r2SCAN with half a core hole run on amorphous InGaZnO₄ with a low mass density of 4.75 g cm⁻³, O atom (neighbours Zn at 2.04 Å (which has 4 O), In at 2.11 Å (5 O), In at 2.15 Å (6 O), In at 2.20 Å (5 O)), quenched sample no. 5, free of defects, convolved with a 1 eV broadening function, energies calibrated on the observed peak of ZnO (remark: such values missed their lab check; a learned potential made the glass) finished: rising-edge energy at 0.25 Mb in the O K-edge absorption spectrum = 531.54 eV, spectral centroid Ec of the oxygen K-edge absorption in the range 528 to 548 eV = 538.69 eV, 1st peak energy in O K-XANES (of 3 peaks) = 534.2 eV, hν at the 2nd of 3 O K-edge absorption maxima = 536.6 eV, O K-edge XANES peak position (peak 3 of 3) = 539.7 eV